{"formula": "reaction Rh(cyclo[CH2CHCHCHCHCH])(EtCp)* → Rh(EtCp)* + cyclo[CH2CHCHCHCHCH]* on Rh(100)", "xc": "rev-vdW-DF2", "remark": "the barrier may be far too high, as the path may not begin at the reactant's lowest pose", "length of the breaking Rh-C bond in the transition state [angstrom]": 3.11, "abs(ν_imag) at the TS, rigid slab [cm-1]": 70, "q_ads(TS), net Bader charge [e]": -0.39, "zero-point energy correction to the forward activation energy [eV]": 0.01}